Simulation summary

DFT-LDA gives NpPd2Si2 (I4/mmm) (remark: not the ground state) a net magnetization of 0.73 Bohr magnetons per atom.
GGA-PBEsol predicts that orthorhombic AgLiSr₂P₂ (Pmm2, no. 25) (remark: without LO-TO splitting) has a highest-frequency Γ mode without LO–TO splitting of 451 cm⁻¹.
GGA-PBEsol predicts that tetragonal Rh₃MnHf₄ (P4/mmm, no. 123) (under uniaxial strain of +0.8% in the [110] direction) has an average volume per atom of 16.4 Å3/atom.
SevenNet-0 (machine-learned potential) gives rhombohedral BiIn₂Cu (R3m, no. 160) ((0001) in-plane biaxial strain of +2.4%) an average volume per atom of 25.5 Å3/atom.
PET-OMAD-S (machine-learned potential) predicts that rhombohedral BiTlLiK (R3m, no. 160) has an elastic stiffness coefficient c44 of 7.98 GPa, a Voigt-Reuss-Hill Poisson ratio ν_VRH of 0.284, a longitudinal sound speed in the polycrystalline material of 2.263 km/s, an aggregate shear-wave velocity V_S of 1.243 km/s and an elastic-constant Debye temperature T_D of 129.5 K.
GGA-PBEsol predicts that trigonal Nb₃ScC₂P₂ (P3m1, no. 156) has a calculated band gap of 0.00 eV.
r2SCAN meta-GGA gives orthorhombic IrRuY (Imma, no. 74) (-3.6% biaxial strain parallel to (001), zero out-of-plane strain) (remark: doubtful: the average over energy may be far from the value at the Fermi level itself, and can even change the other way) a density of states N(E) averaged over approximately E_F ± 0.2 eV of 0.853 states/eV per atom.
HSE06 hybrid DFT gives cubic UKCsBr₆ (F4̄3m, no. 216) (remark: doubtful) a density of states N(E) averaged over approximately E_F ± 0.2 eV of 0.914 states/eV per atom and a spin polarisation near the Fermi level of 100 %.